The (100) surface of MnTaV2O8 (Cmmm) (ending in 2 O over MnTaV2O4) was studied in r2SCAN, where its work function equals 6.23 eV.
PaSeBr (#59) was studied in r²SCAN+rVV10, where its exfoliation energy equals 16.6 meV/Å², its exfoliation energy equals 60 meV/atom, its layer states at Fermi level equals 0.44 per eV per atom, its layer work function equals 4.57 eV and its layer thickness between outermost nuclei equals 6.55 Å.